DFT results

We ran strained cells' levels (r²SCAN, without spin-orbit coupling) on Sr2PtAs2 (Cmc21) (temperature: 600, bands: hse06, carriers: holes, doping: 19) and found that its deformation potential E_def of the valence band is 1.8 eV.

We ran strained cells' levels (r²SCAN, without spin-orbit coupling) on CsPbSb (P6₃mc) (temperature: 600, bands: hse06, carriers: holes, doping: 19) and found that its deformation potential E_def of the valence band is 0.5 eV.

We ran strained cells' levels (r²SCAN, without spin-orbit coupling) on Ag2Sn2Ge3P6 (I-42m) (temperature: 300, bands: hse06, carriers: holes, doping: 19) and found that its deformation potential E_def of the valence band is 1.3 eV.

When YScTe₂SeS (P1) (temperature: 600, bands: hse06, carriers: holes, doping: 19) is calculated with strained cells' levels (r²SCAN, without spin-orbit coupling), the deformation potential E_def of the valence band is 5.7 eV.

We ran strained cells' levels (r²SCAN, without spin-orbit coupling) on CsSnSb (P3m1) (temperature: 600, bands: hse06, carriers: holes, doping: 19) and found that its deformation potential E_def of the valence band is 0.8 eV.

We ran strained cells' levels (r²SCAN, without spin-orbit coupling) on Hg4As3P5 (P1) (temperature: 600, bands: hse06, carriers: holes, doping: 19) and found that its deformation potential E_def of the valence band is 2.1 eV.

We ran strained cells' levels (r²SCAN, without spin-orbit coupling) on BaSn₅S₆ (P2₁) (temperature: 600, bands: hse06, carriers: holes, doping: 19) and found that its deformation potential E_def of the valence band is 1.9 eV.

When ScGeSbTe4 (Pnma) is calculated with strained cells' levels (r²SCAN, without spin-orbit coupling), the deformation potential E_def of the valence band is 1.8 eV.

We ran strained cells' levels (r²SCAN, without spin-orbit coupling) on Au₄SiSe₄ (I4̄2m) (temperature: 900, bands: hse06, carriers: holes, doping: 19) and found that its deformation potential E_def of the valence band is 1.6 eV.

We ran strained cells' levels (r²SCAN, without spin-orbit coupling) on GeSbTe₃ (R3̄) (temperature: 600, bands: hse06, carriers: holes, doping: 19) and found that its deformation potential E_def of the valence band is 3.3 eV.

We ran strained cells' levels (r²SCAN, without spin-orbit coupling) on KTl₃Cu₄O₄ (Cm) (temperature: 300, bands: hse06, carriers: holes, doping: 19) and found that its deformation potential E_def of the valence band is 1.2 eV.

We ran strained cells' levels (r²SCAN, without spin-orbit coupling) on ordered Sn₀.₅Ge₀.₅Se₂ (P4₁22) (temperature: 900, bands: hse06, carriers: holes, doping: 19) and found that its deformation potential E_def of the valence band is 1.9 eV.